DFT results

Si(NH2)2(SiH3)(NHSiH3) + H2O reaction yielding SiH3(NH2) + Si(OH)(NH2)2(SiH3) in water, 1 M undissociated species in pure water, implicit solvent only; r²SCAN-D4/SMD//B3LYP-D4 (remark: checked against only a few measurements); Gibbs free energy change for the reaction at 25 °C -43.4 kJ/mol
H2O + GeH(OH)(GeH3)2 reaction yielding GeH4 + GeH(OH)2(GeH3) in water, 1 M undissociated species in pure water, implicit solvent only; ωB97M-V/C-PCM//B3LYP-D4 (remark: checked against only a few measurements); Gibbs free energy change for the reaction at 25 °C -18.7 kJ/mol
forward reaction of the aqueous equilibrium Si(CH3)3(OSi(OH)3) + HCl ⇌ SiCl(CH3)3 + Si(OH)4, 1 M undissociated species in pure water, implicit solvent only; DLPNO-CCSD(T)/CBS//B3LYP-D4 plus ωB97M-V/SMD solvation (remark: checked against only a few measurements); Gibbs free energy change for the reaction at 25 °C -8.4 kJ/mol
aqueous process that converts HF + Zn(OH)(OGa(OH)2(H2O))(H2O)2 to Ga(OH)3(H2O) + ZnF(OH)(H2O)2, 1 M undissociated species in pure water, implicit solvent only; LC-ωPBE-D3(BJ)/SMD//B3LYP-D4 (remark: checked against only a few measurements; the continuum hydrates HF too weakly); Gibbs free energy change for the reaction at 25 °C 12.1 kJ/mol
HF + Sn(OH)3(OSn(OH)3) → SnF(OH)3 + Sn(OH)4 (in water), 1 M undissociated species in pure water, implicit solvent only; PBE0-D3(BJ)/SMD//B3LYP-D4 (remark: checked against only a few measurements; the continuum hydrates HF too weakly); Gibbs free energy change for the reaction at 25 °C -34.4 kJ/mol
reaction in water with reactants H3PO4 and Si(OH)(OSiH3)3 and products Si(OH)(OSiH3)2(OP(O)(OH)2) and SiH3(OH), 1 M undissociated species in pure water, implicit solvent only; PBE0-D3(BJ)/SMD//B3LYP-D4 (remark: checked against only a few measurements); Gibbs free energy change for the reaction at 25 °C 8.6 kJ/mol
aqueous process that converts HCl + Sc(OH)2(OScF(OH)(H2O))(H2O) to ScFCl(OH)(H2O) + Sc(OH)3(H2O), 1 M undissociated species in pure water, implicit solvent only; ωB97M-V/C-PCM//B3LYP-D4 (remark: checked against only a few measurements); Gibbs free energy change for the reaction at 25 °C -18.3 kJ/mol
H2O2 + GeH(OH)(SiH3)2 reaction yielding H2O + Ge(OH)2(SiH3)2 in water, 1 M undissociated species in pure water, implicit solvent only; ωB97M-V/C-PCM//B3LYP-D4 (remark: checked against only a few measurements); Gibbs free energy change for the reaction at 25 °C -368.2 kJ/mol
HF + Ti(OH)3(OTiF(OH)2) → TiF2(OH)2 + Ti(OH)4 (in water), 1 M undissociated species in pure water, implicit solvent only; ωB97M-V/SMD//B3LYP-D4 (remark: checked against only a few measurements; the continuum hydrates HF too weakly); Gibbs free energy change for the reaction at 25 °C -34.2 kJ/mol; ΔE_elec of reaction -10.6 kJ/mol
solution-phase reaction H3PO4 + Si(OH)3(NHSiF3) → SiF3(NH2) + Si(OH)3(OP(O)(OH)2) with water as the solvent, 1 M undissociated species in pure water, implicit solvent only; ωB97M-V/C-PCM//B3LYP-D4 (remark: checked against only a few measurements); Gibbs free energy change for the reaction at 25 °C -41.9 kJ/mol
H2O2 + SiH(OH)(SiH3)(OSiH3) reaction yielding H2O + Si(OH)2(SiH3)(OSiH3) in water, 1 M undissociated species in pure water, implicit solvent only; PBE0-D3(BJ)/SMD//B3LYP-D4 (remark: checked against only a few measurements); Gibbs free energy change for the reaction at 25 °C -442.2 kJ/mol
the aqueous reaction Si(CH3)3(NHSi(OH)3) + H2O → Si(CH3)3(NH2) + Si(OH)4, undissociated molecules at 1 mol/L in pure water, no explicit solvent; DLPNO-CCSD(T)/CBS//B3LYP-D4 plus ωB97M-V/SMD solvation (remark: checked against only a few measurements); Gibbs free energy change for the reaction at 25 °C -35.7 kJ/mol
H2O + Ge(OH)3(SGeH3) reaction yielding Ge(OH)4 + SH(GeH3) in water, 1 M undissociated species in pure water, implicit solvent only; ωB97M-V/C-PCM//B3LYP-D4 (remark: checked against only a few measurements); Gibbs free energy change for the reaction at 25 °C -1.7 kJ/mol
aqueous reaction H2O + Y(OH)2(OY(OH)2(H2O))(H2O) → Y(OH)3(H2O) + Y(OH)3(H2O), 1 M undissociated species in pure water, implicit solvent only; r²SCAN-D4/SMD//B3LYP-D4 (remark: checked against only a few measurements); Gibbs free energy change for the reaction at 25 °C 46.5 kJ/mol
NH2OH + Si(OH)3(CH2SiH3) reaction yielding SiH3(CH3) + Si(OH)3(ONH2) in water, 1 M undissociated species in pure water, implicit solvent only; ωB97M-V/SMD//B3LYP-D4 (remark: checked against only a few measurements); Gibbs free energy change for the reaction at 25 °C -81.7 kJ/mol; ΔE_elec of reaction -79.4 kJ/mol
HCl + GeF(OH)2(OSiH3) reaction yielding SiH3(OH) + GeFCl(OH)2 in water, 1 M undissociated species in pure water, implicit solvent only; ωB97M-V/SMD//B3LYP-D4 (remark: checked against only a few measurements); Gibbs free energy change for the reaction at 25 °C -24.6 kJ/mol; ΔE_elec of reaction -26.6 kJ/mol
the aqueous reaction SiF(NH2)2(NHSiH3) + H2O → SiH3(NH2) + SiF(OH)(NH2)2, undissociated molecules at 1 mol/L in pure water, no explicit solvent; r²SCAN-D4/SMD//B3LYP-D4 (remark: checked against only a few measurements); Gibbs free energy change for the reaction at 25 °C -41.8 kJ/mol
the aqueous reaction Br2 + In(OH)2(SbH2)(H2O) → SbH2Br + InBr(OH)2(H2O), undissociated molecules at 1 mol/L in pure water, no explicit solvent; ωB97M-V/SMD//B3LYP-D4 (remark: checked against only a few measurements); Gibbs free energy change for the reaction at 25 °C -236.1 kJ/mol; ΔE_elec of reaction -235.5 kJ/mol
aqueous exchange reaction with reactants CH3COOH + Si(CH3)3(OSi(OH)3) and products Si(CH3)3(OC(O)(CH3)) + Si(OH)4, 1 M undissociated species in pure water, implicit solvent only; r²SCAN-D4/SMD//B3LYP-D4 (remark: checked against only a few measurements); Gibbs free energy change for the reaction at 25 °C 17.2 kJ/mol
NH2OH + Si(OH)(NHSiH3)3 reaction yielding Si(OH)(ONH2)(NHSiH3)2 + SiH3(NH2) in water, 1 M undissociated species in pure water, implicit solvent only; r²SCAN-D4/SMD//B3LYP-D4 (remark: checked against only a few measurements); Gibbs free energy change for the reaction at 25 °C -28.7 kJ/mol
SiF2(OH)(CH3) + H2O reaction yielding CH4 + SiF2(OH)2 in water, 1 M undissociated species in pure water, implicit solvent only; r²SCAN-D4/SMD//B3LYP-D4 (remark: checked against only a few measurements); Gibbs free energy change for the reaction at 25 °C -93.2 kJ/mol
solution-phase reaction H2SO4 + Si(OH)4 → H2O + Si(OH)3(OS(O)2(OH)) with water as the solvent, 1 M undissociated species in pure water, implicit solvent only; PBE0-D3(BJ)/SMD//B3LYP-D4 (remark: checked against only a few measurements); Gibbs free energy change for the reaction at 25 °C 14.3 kJ/mol
HF + SnH3(SiH3) reaction yielding SiH3F + SnH4 in water, 1 M undissociated species in pure water, implicit solvent only; LC-ωPBE-D3(BJ)/SMD//B3LYP-D4 (remark: checked against only a few measurements; the continuum hydrates HF too weakly); Gibbs free energy change for the reaction at 25 °C -82.4 kJ/mol
H2O + SiH3Br reaction yielding HBr + SiH3(OH) in water, 1 M undissociated species in pure water, implicit solvent only; ωB97M-V/C-PCM//B3LYP-D4 (remark: checked against only a few measurements); Gibbs free energy change for the reaction at 25 °C -2.0 kJ/mol